Calculated properties

r²SCAN+rVV10 gives the (1 0 0) facet of Hg2P2O7·2H2O (P-1) a surface energy γ of 0.5 J m-2.
r²SCAN predicts that Zr2CN (R-3m) has a bulk modulus B_0 of 247 GPa.